At the PBEsol ΔSCF on r2SCAN+rVV10 geometries level, a surface Hf atom (bonded to 7 O; 1.6 Å below the adsorbate-free surface's top heavy atom) beside reacted SiMe3Cl (split into C3H9Si (on O) and Cl (on Hf)) on hydroxylated m-HfO2(-111) with terminal and bridging OH coverages of 2.3 and 2.3 nm⁻² (coverage 0.76 per nm²) (remark: its lab check passed, but had no case like this; other products may be lower; less sure for a transition metal in a compound) shows a core-level Hf 4f7/2 binding-energy shift (relative to the substrate's own line) of 0.20 eV.
According to r2SCAN ΔSCF on r2SCAN+rVV10 geometries, a Hf atom (in Br3Hf; bonded to 3 Br, and to 2 O of the surface) of reacted HfBr4 (split into Br3Hf (on O and Si) and Br (on Si)) on dehydrated a-SiO2 surface carrying free OH groups (1.4 per nm²) alongside strained, exposed Si atoms (coverage 0.69 per nm²) (remark: not checked against measurements; one small patch, and a learned potential made the glass; the surface is metastable, as it has a lower form; other products may be lower; less sure for a transition metal in a compound) has a core-level Hf 4f7/2 binding-energy shift (relative to Hf bonded to 4 Br in gaseous HfBr4) of -1.09 eV, an initial-state part of the Hf 4f7/2 shift (relative to Hf bonded to 4 Br in gaseous HfBr4) of -0.65 eV and a final-state (screening) part of the Hf 4f7/2 shift (relative to Hf bonded to 4 Br in gaseous HfBr4) of -0.44 eV.